First-principles data

## LaBi2 in Cmce, No. 64, (110) facet, 4.6 Å slab
r2SCAN meta-GGA results
remark: doubtful
N(E) within ~0.2 eV of E_F: 0.191 states/eV per atom